Computed values

According to r²SCAN with HSE06 band edges, Si vacancy in BaSi7P10 (space group P1) (site 1a at 0.49 0.64 0.52) (remark: further charges may be stable) has an emission bandwidth at 300 K for hole capture by a center of charge -2 of 0.26 eV.